## Sr11In4 (Pm-3m), no spin
r2SCAN results
density ρ: 3.91 g/cm3
cohesive energy per atom: 2.21 eV/atom
DOS at E_F: 0.569 per eV per atom

## AgCO2 (silver oxalate) (P21/c)
r2SCAN+rVV10 results
density ρ: 5.42 g/cm3
formation energy ΔE_cp relative to the most competing phases: 177 meV per atom
cohesive energy per atom: 5.01 eV/atom

## RbHClF (Ima2)
r2SCAN results
density ρ: 2.68 g/cm3
formation energy ΔE_cp relative to the most competing phases: 3 meV per atom

## Ba2SrSi (P4/nmm)
r2SCAN results
density ρ: 3.65 g/cm3
cohesive energy per atom: 2.94 eV/atom

## CaMnZnP2 (P2/m)
r2SCAN results
density ρ: 3.85 g/cm3
formation energy ΔE_cp relative to the most competing phases: -6 meV per atom
cohesive energy per atom: 3.63 eV/atom

## Sr2Pd2H (P4/mmm)
PBEsol results
density ρ: 6.50 g/cm3
DOS at E_F: 0.29 per eV per atom

## ReOBr2 (C2/m)
optB86b-vdW results
density ρ: 7.13 g/cm3
formation energy ΔE_cp relative to the most competing phases: 101 meV per atom
DOS at E_F: 0.80 per eV per atom

## Cr4TaN5 (P-6m2)
r2SCAN results
density ρ: 8.21 g/cm3
formation energy ΔE_cp relative to the most competing phases: 54 meV per atom
cohesive energy per atom: 5.49 eV/atom

## CsInCl2F2 (P4/mmm)
r2SCAN results
density ρ: 3.87 g/cm3

## Ac2GeBr (R-3m)
r2SCAN+rVV10 results
density ρ: 7.43 g/cm3
formation energy ΔE_cp relative to the most competing phases: -28 meV per atom
cohesive energy per atom: 4.67 eV/atom
DOS at E_F: 0.48 per eV per atom

## KNaH2 (I41/amd)
r2SCAN+rVV10 results
density ρ: 1.48 g/cm3
cohesive energy per atom: 1.95 eV/atom

## HBO2 (Cc)
r2SCAN+D4 results
density ρ: 2.68 g/cm3
formation energy ΔE_cp relative to the most competing phases: 54 meV per atom
experiment: HBO2 (cubic, P-43n): density 2.487 g/cm³ (single crystal)

## La3S4 (I-43d)
r2SCAN results
density ρ: 5.39 g/cm3
cohesive energy per atom: 5.84 eV/atom
DOS at E_F: 0.937 per eV per atom
experiment: density 5.44 g/cm³ (x-ray), cohesive energy 971.2 kcal/mol

## ZrNb (P4/mmm)
r2SCAN results
density ρ: 7.40 g/cm3
formation energy ΔE_cp relative to the most competing phases: 57 meV per atom
cohesive energy per atom: 6.00 eV/atom
DOS at E_F: 1.44 per eV per atom

## Li2O2 (Cmce)
r2SCAN results
density ρ: 2.23 g/cm3
cohesive energy per atom: 3.68 eV/atom
experiment: Li2O2 (P63/mmc): density 2.36 g/cm³ (given as specific gravity)

## BaHg7Te (I4/mmm), no spin
r2SCAN+rVV10 results
density ρ: 10.16 g/cm3
cohesive energy per atom: 1.50 eV/atom
DOS at E_F: 0.142 per eV per atom